DFT results

Sb2SSeTe [R3m, No. 160], (0001) in-plane biaxial strain of +1.5%, no out-of-plane cell relaxation / PBE+D3(BJ) / average nearest-neighbor distance 2.874 Å / d_min(S–first shell) 2.729 Å / longest S bond length in the first coordination shell 2.729 Å
GaScN2 [P4/mmm, No. 123], keeping the ScAlN2 lattice / GGA-PBE / average nearest-neighbor distance 2.162 Å / ⟨d_NN⟩ (Ga site, 6-fold coordination) 2.165 Å
BiIn [C2/m, No. 12], keeping the InSb lattice / GGA-PBEsol / average nearest-neighbor distance 3.180 Å / ⟨d_NN⟩ (Bi site, 14-fold coordination) 3.469 Å
NbSb2O6 [Pbca, No. 61], keeping the NbBi2O6 lattice / GGA-PBEsol / average nearest-neighbor distance 2.018 Å / ⟨d_NN⟩ (Sb site, 7-fold coordination) 2.373 Å